First-principles data

Task: estimate the r2SCAN result for Ag5Al2 (space group I4/mmm) (at 5 GPa).
Answer: mass density 8.883 g/cc, mean nearest-neighbor separation 2.699 angstrom, minimum distance from Al to its nearest neighbors 2.675 angstrom, largest Al–ligand distance in the first coordination shell 2.686 angstrom and relative volume change -4.125 %

Task: estimate the HSE06 result for Nb2PdS4 (space group C2/m).
Answer: computed band-gap energy 0.00 eV

Q: What does PBEsol give for TiReCo4 (space group F-43m) (on the lattice of TiMnCo4)?
A: The electronic density of states near the Fermi level (within about 0.2 eV) is 1.774 states/eV per atom, the spin polarization near the Fermi level is -12.03 % and the largest on-site spin moment is 0.538 Bohr magnetons.

Task: estimate the LDA result for ScInS2 (space group P63/mmc) (+1% biaxial strain in the (10-10) plane, other dimensions held) (remark: doubtful).
Answer: me* 0.42 m_0

Task: estimate the HSE06 result for Y2PtZn (space group P4/mmm).
Answer: V/N 21.9 Å³ per atom

Q: What does PBEsol give for iron diindium tetrasulfide (FeIn2S4) (space group I-4) (-1.5% biaxial strain in the (110) plane)?
A: The V/N is 22.8 Å³ per atom.

Q: What does HSE06 give for La6GeSb2 (space group Amm2)?
A: The computed band-gap energy is 0.00 eV.

Q: What does MACE-MPA-0 (machine-learned potential) give for BeZnSi2As4 (space group C2)?
A: The V/N is 20.9 Å³ per atom.